OH adsorbed on Ir(111) with a precoverage of 7.8 CO nm⁻², 1.03 nm² cell by r²SCAN+rVV10//rev-vdW-DF2 (remark: the same calculation in rev-vdW-DF2 missed its lab check on clean surfaces) => formation energy (against H2O(g) and H2(g)) 0.34 eV, change in adsorption energy from the clean surface (positive if weaker) 0.24 eV
HZO (HfZrO4) (Pc), N(O)–Sc(Hf), an ordered alloy, in its lowest form at each charge by HSE06 hybrid DFT (remark: the supercell may bias an open shell's anisotropy; its two charges lie on unlike sites or axes; not checked against measurements) => transition level above the valence band top at a hydrostatic volume change of -1.5% (+2/+1) 2.034 eV, transition level above the valence band top at a hydrostatic volume change of +1.5% (+2/+1) 2.008 eV, transition level above the valence band top at -2% biaxial strain in the (001) plane (+2/+1) 1.930 eV, transition level above the valence band top at -1% strain under uniaxial stress along [100] (+2/+1) 1.989 eV, transition level above the valence band top at +1% strain under uniaxial stress along [100] (+2/+1) 2.046 eV
amorphous oxide with a metal composition of In:Ga:Zn = 10:1:1, In atom (bonded to 5 O at 2.09 to 2.20 Å), defect-free, quenched sample 6 by r²SCAN with semicore states (remark: such values missed their lab check, which had only other elements; a learned potential made the glass) => quadrupole coupling C_Q of ¹¹⁵In 303 MHz
bixbyite In2O3 (Ia-3), Tc on In's site, charge +2, spin 1, on the In site with 6 O at a mean 2.19 Å, about C2 symmetry, nucleus: O with 1 Tc at 1.92 Å and 3 In at 2.31 to 2.36 Å, 1.92 Å from the atom with the most spin, mean of 2 alike by r²SCAN on HSE06 geometries (remark: in a test radical the isotropic part was over 25% off the all-electron value) => isotropic ¹⁷O hyperfine coupling a -7.54 MHz, axial ¹⁷O hyperfine coupling b (A∥ = a + 2b) 3.72 MHz
α-Al2O3 (R-3c), Hf on Al's site next to Zn on Al's site, charge +1, spin 1/2, about C1 symmetry, nucleus: O with 3 Al at 1.88 to 1.99 Å and 1 Zn at 1.95 Å, with the most spin by DD-PBE0 on HSE06 geometries (remark: HSE06, which gave the structure, may spread the hole too far) => isotropic ¹⁷O hyperfine coupling a -35.5 MHz, axial ¹⁷O hyperfine coupling b (A∥ = a + 2b) -76.5 MHz, quadrupole coupling eQVzz/h of ¹⁷O -9.84 MHz, net spin on the atom (in its Voronoi cell) 0.462 electrons
freestanding HfO2 membrane with (001) faces and 6 cation layers, derived from the monoclinic P21/c polymorph, 2×1 cell, bare, doped with 1 Al for Hf and 1 F for O per 53 Å² cell, dopants in the outermost cation layer by r²SCAN+rVV10 (remark: not checked against measurements; includes a lasting rearrangement of the host) => shortest distance from Al to F 4.15 Å, mean change in the bond vectors far from the dopants 0.01 Å
a-Ga-Zn-O (cation ratio Ga:Zn = 1:2), Zn atom (bonded to 4 O; 3.13 Å from the defect) at an O vacancy (charge +2; the missing O was bonded to 2 Ga and 2 Zn; nearest metals Zn at 2.1 Å, Ga at 2.2 Å, Ga at 2.5 Å, Zn at 2.6 Å and Zn at 3.1 Å) by r2SCAN meta-GGA (remark: such values missed their lab check; a learned potential made the glass; includes a lasting rearrangement of the glass) => quadrupole coupling C_Q of ⁶⁷Zn 23.5 MHz, field-gradient asymmetry η 0.83
fluorite calcium fluoride, Ar(i) defect, in the lowest form on its migration path by r2SCAN meta-GGA (remark: not checked against measurements) => isotropic principal value of the elastic dipole (positive if it expands the crystal) (charge 0) 12.1 eV